Relaxed structures from a DFT study of the reaction Al(N(CH3)2)3* → Al(N(CH3)2)2* + N(CH3)2* on Al-terminated θ-CuAl2(001) precovered with 2.2 Me-amd per nm²

They can include metastable forms and reference structures, such as a clean host or a free molecule. Learned potentials proposed many of the starting structures, and made any amorphous part.

A slab (Al80C16Cu30H36N8), relaxed in rev-vdW-DF2 with the first 60 atoms held:
170
Lattice="13.5152 0 0 0 13.5152 0 0 0 27.5" pbc="T T F"
Al 2.275 0.068 6
Al 5.474 0.428 6
Al 13.447 2.275 6
Al 3.131 2.635 6
Al 7.681 2.771 6
Al 10.88 3.131 6
Al 5.338 4.978 6
Al 8.537 5.338 6
Al 13.087 5.474 6
Al 2.771 5.834 6
Al 10.744 7.681 6
Al 0.428 8.041 6
Al 4.978 8.177 6
Al 8.177 8.537 6
Al 2.635 10.384 6
Al 5.834 10.744 6
Al 10.384 10.88 6
Al 0.068 11.24 6
Al 8.041 13.087 6
Al 11.24 13.447 6
Cu 0 0 7.218
Cu 9.461 1.352 7.218
Cu 5.406 2.703 7.218
Cu 1.352 4.055 7.218
Cu 10.812 5.406 7.218
Cu 6.758 6.758 7.218
Cu 2.703 8.109 7.218
Cu 12.164 9.461 7.218
Cu 8.109 10.812 7.218
Cu 4.055 12.164 7.218
Al 3.987 0.924 8.435
Al 7.186 1.284 8.435
Al 11.736 1.419 8.435
Al 1.419 1.779 8.435
Al 9.393 3.627 8.435
Al 12.591 3.987 8.435
Al 3.627 4.122 8.435
Al 6.826 4.482 8.435
Al 1.284 6.33 8.435
Al 4.482 6.69 8.435
Al 9.033 6.826 8.435
Al 12.232 7.186 8.435
Al 6.69 9.033 8.435
Al 9.889 9.393 8.435
Al 0.924 9.529 8.435
Al 4.122 9.889 8.435
Al 12.096 11.736 8.435
Al 1.779 12.096 8.435
Al 6.33 12.232 8.435
Al 9.529 12.591 8.435
Cu 0 0 9.653
Cu 9.461 1.352 9.653
Cu 5.406 2.703 9.653
Cu 1.352 4.055 9.653
Cu 10.812 5.406 9.653
Cu 6.758 6.758 9.653
Cu 2.703 8.109 9.653
Cu 12.164 9.461 9.653
Cu 8.109 10.812 9.653
Cu 4.055 12.164 9.653
Al 2.272 0.053 10.834
Al 5.511 0.409 10.803
Al 13.408 2.257 10.754
Al 3.116 2.601 10.789
Al 7.723 2.836 10.786
Al 10.874 3.139 10.8
Al 5.327 5.003 10.751
Al 2.784 5.829 10.78
Al 10.772 7.655 10.824
Al 4.973 8.156 10.839
Al 8.229 8.502 10.756
Al 2.593 10.373 10.772
Al 5.824 10.709 10.787
Al 0.059 11.21 10.815
Al 8.068 13.097 10.816
Al 11.258 13.461 10.846
Al 8.566 5.362 10.87
Al 13.116 5.515 10.875
Al 0.437 8.037 10.87
Al 10.426 10.903 10.863
Cu 5.42 2.666 12.092
Cu 1.357 4.055 12.112
Cu 2.707 8.084 12.141
Cu 8.154 10.801 12.121
Cu 4.053 12.175 12.115
Cu 0.019 13.445 12.11
Cu 9.539 1.424 12.189
Cu 10.87 5.401 12.184
Cu 6.754 6.771 12.163
Cu 12.17 9.454 12.18
Al 12.523 3.634 12.937
Al 3.761 4.255 12.907
Al 7.211 1.254 13.044
Al 1.423 1.753 13.049
Al 6.872 4.434 12.976
Al 6.654 9.085 13.002
Al 9.786 9.07 12.979
Al 4.153 9.906 13.026
Al 1.737 11.837 12.999
Al 9.64 12.578 13.004
Al 3.922 0.949 13.072
Al 12.404 7.157 13.147
Al 6.362 12.273 13.058
Al 9.457 3.651 13.317
Al 0.878 9.326 13.35
Al 12.202 11.697 13.299
Al 1.755 6.148 13.373
Al 8.985 6.533 13.416
Al 4.53 6.842 13.351
Al 11.811 1.071 13.464
H 0.796 4.264 15.139
H 11.502 5.421 15.092
N 12.708 7.128 15.1
N 0.818 8.805 15.241
H 11.53 9.828 15.216
H 9.396 1.717 15.275
N 9.321 3.811 15.288
N 2.253 5.758 15.257
N 8.871 6.112 15.342
N 4.234 6.986 15.303
N 12.105 11.84 15.255
N 12.175 0.662 15.376
H 2.528 9.996 15.425
H 5.976 8.122 15.465
H 8.352 8.131 15.517
H 12.296 2.733 15.636
C 11.976 6.087 15.825
C 0.011 7.915 15.823
C 1.55 4.62 15.856
C 3.297 6.265 15.932
C 9.196 2.527 15.99
C 9.03 4.932 15.965
C 11.706 10.619 15.961
C 12.213 12.972 15.965
H 2.233 3.773 16.051
C 5.253 7.628 16.126
C 1.788 9.511 16.08
C 12.533 1.819 16.201
C 8.658 7.301 16.169
H 0.101 1.84 16.423
H 8.178 2.372 16.389
H 12.631 5.475 16.463
H 11.184 6.511 16.46
H 10.768 10.764 16.526
H 9.586 7.631 16.677
H 1.322 10.316 16.681
H 12.481 10.253 16.651
H 9.917 2.422 16.816
H 1.033 4.871 16.797
H 5.8 6.906 16.755
H 4.826 8.41 16.78
H 2.331 8.828 16.752
H 7.883 7.159 16.936
H 11.982 1.854 17.155
C 0.012 7.772 17.329
C 3.485 5.946 17.397
C 8.841 4.878 17.464
H 4.3 5.209 17.517
C 12.377 12.905 17.467
H 0.654 6.936 17.648
H 7.768 4.941 17.718
H 12.516 7.568 17.703
H 0.382 8.677 17.821
H 12.505 11.881 17.825
H 13.257 13.487 17.776
H 9.232 3.955 17.899
H 2.587 5.525 17.856
H 9.339 5.725 17.953
H 3.776 6.841 17.963
H 11.504 13.34 17.98
